{"compound": "5-layer stack of BN in Ab Bc Ca Ac Ca stacking", "system": "atomic planes listed from the bottom, A/B/C for anions and a/b/c for cations", "method": "rev-vdW-DF2 with spin-orbit coupling", "remark": "not checked against measurements", "valence band maximum relative to the vacuum above (at K) [eV]": -5.758, "share of the valence band maximum on layer 1 from the bottom [%]": 100, "share of the valence band maximum on layer 2 from the bottom [%]": 0.00, "share of the valence band maximum on layer 3 from the bottom [%]": 0.00, "share of the valence band maximum on layer 4 from the bottom [%]": 0.00, "share of the valence band maximum on layer 5 from the bottom [%]": 0.00}